{"formula": "ordered BaZr₀.₅Ti₀.₅O₃", "sg": "P4/mmm", "case": "ε_biax = +1.5% in the (001) plane, all other strains zero", "xc": "GGA-PBE", "E_strain [meV atom⁻¹]": 6.711, "average in-plane normal stress (+ tensile, − compressive) [GPa]": 5.211}
{"formula": "CInY₃", "sg": "Pm-3m", "case": "ε_biax = +2.4% in the (110) plane, all other strains zero", "xc": "GGA-PBEsol", "E_strain [meV atom⁻¹]": 15.83, "average in-plane normal stress (+ tensile, − compressive) [GPa]": 4.604}